## rhombohedral La1 Mo1 O24 Y12 Zr2 (space group R-3)
DFT-r2SCAN results
maximum local moment m_max: 1.39 Bohr magnetons
saturation magnetization: 0.06 T
energy gain of the FM state over the most stable alternative spin configuration: 7 meV per magnetic atom

## monoclinic Li1 O2 Rb1 (space group C2/m)
r2SCAN's harmonic phonons results
ΔEg(ZPR) at fixed lattice constants with r²SCAN phonons: -893 meV
electron–phonon band gap shift at 300 K from r2SCAN phonons, excluding thermal expansion: -1127 meV